Computed values

Task: estimate the HSE06+D3(BJ) result for P substituting for Te (site 3 of 4) in BiTe2 (C2/m) (1 in 24) (remark: doubtful: the cell isn't fully relaxed).
Answer: calculated widest gap near the Fermi level 0.595 eV and calculated gap between filled and empty levels 0.000 eV

Task: estimate the TPSS result for neutral interstitial carbon in Al3Hf2Ru (No. 166) (relative to the pure elements, supercell of 24 atoms) (remark: doubtful: it includes the strain energy of another functional's geometry).
Answer: formation energy 1.15 eV

Q: What does AM05 give for Au substituting for Fe in Fe4PtPd (F-43m) (25% Au)?
A: The density of states within about 0.4 eV of the Fermi level is 0.713 states/eV per atom, the spin polarisation near the Fermi level is -41.70 %, the net spin moment of the cell is 8.901 μB and the largest spin moment on one atom is 2.710 μB.

Q: What does PBEsol give for NbRu2Ta2W (No. 65)?
A: The bulk modulus is 267 GPa.

Q: What does LAK give for a substitutional vanadium impurity at the germanium site in half-Heusler GePtTi (No. 216) (12.5% V substitution)?
A: The net spin moment of the cell is 1.002 μB and the largest spin moment on one atom is 1.560 μB.

Q: What does r2SCAN give for the (001) surface plane of LiO3Ru (No. 62) (7.5-Å-thick slab)?
A: The density of states within about 0.2 eV of the Fermi level is 0.329 states/eV per atom.

Q: What does PBEsol give for a substitutional iridium impurity at the iron site in Ba2FeO6Ru (No. 225) (1 in every 4 substituted) (remark: not the ground state)?
A: The spin polarisation near the Fermi level is 33.41 % and the largest spin moment on one atom is 3.517 μB.

Q: What does r2SCAN give for the (001) surface plane of IrRhTi2 (No. 63) (8.5-Å-thick slab)?
A: The calculated band gap is 0.00 eV.

Task: estimate the HSE06 result for a substitutional antimony impurity at the sulfur site (site 1 of 3) in Cd2S3Se3Zn4 (No. 156) (1 in every 12 substituted) (remark: doubtful).
Answer: calculated widest gap near the Fermi level 1.337 eV, net spin moment of the cell 0.000 μB and largest spin moment on one atom 0.000 μB

Task: estimate the PET-MAD-S 1.6 (machine-learned potential) result for BrCl5KNa2Y (No. 1).
Answer: shear modulus (Hill average) 7.50 GPa, Young's modulus (Hill average) 19.83 GPa, highest zone-centre vibration of the computed cell 264.4 cm⁻¹, energy of mixing from KNa2YCl6 and KNa2YBr6 in the R3 structure -1.876 meV/atom, Poisson's ratio (Hill average) 0.322 and longitudinal speed of sound in a polycrystal 3.408 km/s

Task: estimate the PBEsol result for Pt2Co4Ni3IrAl10 (Cm).
Answer: mean distance from Ni to its 8 nearest neighbours 2.490 Å and mean distance from Ir to its 8 nearest neighbours 2.569 Å

Q: What does WC give for SrCaLa2Ag2Te6 (Pm)?
A: The electron effective mass is 0.42 m_e.

Q: What does MACE-MPA-0 (machine-learned potential) give for N3SiSr3 (No. 148)?
A: The formation energy is -0.93 eV/atom.

Q: What does r2SCAN+D4 give for a neutral missing silicon atom in α-quartz silica (No. 152) (in the oxygen-rich limit, using a cell of 27 atoms) (remark: doubtful: it includes the strain energy of another functional's geometry)?
A: The formation energy is 7.76 eV.

Q: What does r2SCAN give for the (110) surface of TiRhAs (F-43m) (10.3 Å film)?
A: The electron affinity is 4.04 eV.

Q: What does r2SCAN+SOC give for a substitutional tantalum impurity at the scandium site (8-fold site) in AgPt3Sc4 (No. 166) (1 in every 16 substituted) (remark: doubtful: it includes the strain energy of another functional's geometry)?
A: The substitution energy is 1.81 eV.

Task: estimate the OFR2 result for Ta3NbP4 (Imm2) (remark: doubtful: it includes the strain energy of another functional's geometry).
Answer: formation energy -0.98 eV/atom

Q: What does optB88-vdW give for Ag10CuPd7 (No. 2) (two dopants in close proximity) (remark: doubtful: it includes the strain energy of another functional's geometry)?
A: The interaction energy of the pair (negative for attraction) is 0.074 eV.

Q: What does MS-PBEl give for Si substituting for Ge in GeS2 (I-42d) (1 in 16) (remark: doubtful: it includes the strain energy of another functional's geometry)?
A: The substitution energy is -0.97 eV.

Q: What does v2-sregTM give for a neutral Au-on-Nb antisite (next to 14 Nb) in Nb5Au2 (I4/mmm) (35-atom cell)?
A: The density of states within about 0.4 eV of the Fermi level is 0.852 states/eV per atom.

Q: What does HISS give for Te substituting for Se in a sheet of MgPSe3 (1 in 24)?
A: The calculated widest gap near the Fermi level is 3.391 eV and the calculated gap between filled and empty levels is 3.391 eV.

Q: What does PBEsol give for the (110) surface of Sc8AgGa2 (C2/m) (13.3 Å film)?
A: The mean distance to the nearest neighbour is 2.802 Å, the distance between the film's outermost nuclei is 13.08 Å and the shortest distance between two atoms is 2.696 Å.

Q: What does PBEsol give for a neutral copper-on-platinum antisite defect in CuPt2W (No. 123) (calculated in a cell of 32 atoms)?
A: The density of states within about 0.4 eV of the Fermi level is 0.472 states/eV per atom.

Task: estimate the PBEsol result for AlBi4PbSr2 (No. 51).
Answer: density of states within about 0.4 eV of the Fermi level 0.477 states/eV per atom

Task: estimate the PBEsol result for a neutral Ga vacancy (site 1 of 2) in Ga2Al3BAs6 (Pm) (24-atom cell, from the pure elements) (remark: doubtful: the cell, or its vacuum, may be too small for this result).
Answer: formation energy 2.31 eV

Q: What does HSE06 give for a slab model of the (001) surface of Ag6Au5Ga (thickness ≈ 12 Å, indexed as {110} in the underlying tetragonal cell, Cd substituted for the outermost Ag) (remark: doubtful)?
A: The work function is 4.23 eV.

Task: estimate the r2SCAN result for a neutral missing sulfur atom (site 5 of 6) in Mo3S6Te2Ti (No. 1) (calculated in a cell of 24 atoms).
Answer: density of states within about 0.4 eV of the Fermi level 0.487 states/eV per atom

Task: estimate the PBEsol result for the (001) surface plane of C3Ta2Zr (No. 139) (6.8-Å-thick slab).
Answer: calculated band gap 0.00 eV

Task: estimate the r2SCAN+rVV10+SOC result for HfZrSnN (P-6m2).
Answer: density of states within about 0.4 eV of the Fermi level 0.420 states/eV per atom

Q: What does HSE06 give for the (11-20) surface plane of CaGaPdZn (No. 160) (8.7-Å-thick slab) (remark: doubtful: it includes the strain energy of another functional's geometry)?
A: The surface energy is 0.99 J/m2.

Task: estimate the EV93 result for Co2CuPt3 (No. 123).
Answer: calculated band gap 0.00 eV

Q: What does PET-OMat-S (machine-learned potential) give for a neutral missing silicon atom (site 5 of 6) in Ir3Ni5Si8 (No. 8) (relative to the pure elements, supercell of 32 atoms)?
A: The formation energy is 2.33 eV.